DFT results

| formula | space group | system | method | remark | result |
|---|---|---|---|---|---|
| bct Sn | I4/mmm | uniaxial [100] strain of -3.6% | DFT (r2SCAN) | doubtful | energy difference ΔE with respect to the unstrained lattice 4.019 meV/atom |
| ScBi2AlO6 | P-6m2, hexagonal | - | DFT (PBEsol) | - | hole effective mass m$_h$* harmonically averaged over directions 1.420 m₀ |
| InN$_6$Sc$_2$Y$_3$ | P3m1 | - | hybrid DFT (HSE06) | - | theoretical bandgap energy 1.46 eV |
| Ir$_5$Y | P6/mmm | - | r²SCAN+SOC | - | formation enthalpy -0.32 eV per atom |